Simulation summary

## a-InGaZnO₄ terminated by OH at an areal density of 6.9 nm⁻², band of the Al-O stretch of OH bonded to Al and Zn (mixed with the Al-O stretch of OH bonded to Al and In; one mode per cell) at the reacting site after the step O-AlCl2* + H2O → O-AlCl(OH)* + HCl (earlier: AlCl3 monomer binds at O-H and loses Cl as HCl), cell covering 1.2 square nanometres
rev-vdW-DF2 results
remark: not checked against measurements; one small patch, and a learned potential made the glass; the product may have lower forms
IR band intensity per simulation cell (electric field along the surface normal): 42 km/mol

## α-quartz SiO2(10-10) with 7.6 vicinal silanols per nm², band of the antisymmetric C-H stretch of CH3 bonded to Si (6 modes per cell) at the reacting site after the step O-H* + SiMe3(NMe2) → O-SiMe3* + HNMe2, 1.3 nm² cell
r2SCAN+rVV10 results
remark: not checked against measurements; the product may have lower forms
IR band intensity per simulation cell (electric field along the surface normal): 10 km/mol